DFT results

Formula	Symmetry	Theory	Harmonic average of the effective mass of holes over crystal directions [m₀]
ScInGe2O7	C2	WC	1.342